Crystal	Symmetry	Theory	Shear modulus [GPa]	Young's modulus [GPa]
LiYGa4	P-6m2	r²SCAN	55	130
MgNi7Ge12O32	Cm	r2SCAN+U	79	205
orthorhombic barium orthosilicate	Pnma, no. 62	r²SCAN	38	98
HfRuB₂	Pnma, no. 62	r²SCAN	138	351